- Ru₃Si (ruthenium silicide) (#225), cell parameters taken from Fe₃Si: r2SCAN meta-GGA average DOS within approximately ±0.2 eV of the Fermi level 1.135 states/eV per atom, Fermi-surface average of vF 2.602 10⁵ m/s
- CaF2-type Al₂Pt: rSCAN average DOS within approximately ±0.2 eV of the Fermi level 0.372 states/eV per atom, Fermi-surface average of vF 10.48 10⁵ m/s